{"compound": "gas-phase dissociative electron attachment e⁻ + n-C5H12 → CH3CHCH2CH2CH3⁻ + H", "system": "parent molecule: pentane", "method": "ωB97M-V//ωB97X-D3(BJ)", "remark": "not checked against measurements", "thermochemical threshold energy at 0 K [eV]": 4.30}
{"compound": "the gas-phase dissociative ionization e⁻ + SiF2I → SiFI⁺ + F + 2 e⁻", "method": "CCSD(T)//ωB97X-D3(BJ)", "remark": "not checked against measurements", "thermochemical threshold energy at 0 K [eV]": 14.09}
{"compound": "the gas-phase dissociative ionization e⁻ + Sn(O)Me2 → SnMe2⁺ + O + 2 e⁻", "method": "B2GP-PLYP-D3(BJ)//ωB97X-D3(BJ)", "remark": "not checked against measurements", "thermochemical threshold energy at 0 K [eV]": 11.33}
{"compound": "the gas-phase dissociative electron attachment e⁻ + CF3SO3H → SO2(OH)⁻ + CF3", "system": "parent molecule: trifluoromethanesulfonic acid", "method": "r2SCAN-D4//ωB97X-D3(BJ)", "remark": "not checked against measurements", "thermochemical threshold energy at 0 K [eV]": -0.37}